DFT results

* magnesium- and zirconium-codoped wurtzite GaN, with 16.7% and 16.7% of cation sites occupied, respectively, (0001) film, biaxial strain ε = 0%, one quasi-random cation arrangement in a Ga32Mg8Zr8N48 cell: r²SCAN (remark: not checked against measurements) lattice constant a 3.293 Å, c lattice parameter 5.224 Å
* HF on hydroxylated monoclinic ZrO2(-111) with 4.5 bridging OH per nm², coverage 0.75 per nm², reacted: split into F (on Zr) and H (on O), 1 F-H bond opened: ωB97M-V//r2SCAN+rVV10 (remark: not checked against measurements; other products may be lower) reactive adsorption energy from the gas (negative if exothermic) -1.73 eV
* the gas-phase dissociation MnH(CO) → MnH + CO: B2GP-PLYP-D3(BJ)//ωB97X-D3(BJ) (remark: not checked against measurements; spin-contaminated; a ground state's spin is unsure) bond dissociation energy D_0 0.44 eV
* amorphous ternary oxide containing indium and zinc in a mole ratio of 5 to 1, In atom (neighbours O at 2.04, 2.08, 2.08 and 2.17 Å; nearest metal Zn at 3.04 Å; 2.03 Å from the defect) at an O vacancy (charge +1; the missing O was bonded to 3 In; nearest metals In at 1.8 Å, In at 2.0 Å, In at 2.2 Å, In at 3.6 Å and In at 3.6 Å): r²SCAN (remark: not checked against measurements; a learned potential made the glass; this method's Ga and In couplings were 30 to 70% too small in two measured radicals; the isotropic part lacks core polarization; this form is never the stable one in HSE06) a_iso(¹¹⁵In) 198 MHz, A_min(¹¹⁵In) (hyperfine principal value of smallest magnitude) 174 MHz, ¹¹⁵In hyperfine coupling tensor principal component (intermediate in magnitude) 180 MHz, strongest principal hyperfine coupling to the indium-115 nucleus 241 MHz